Simulation summary

Compound, Space group, System, Theory, Remark, top zone-centre optical mode [1/cm]
wurtzite AlP, P63mc, +1.6% biaxial strain in the (0001) plane, PBEsol, without LO-TO splitting, 419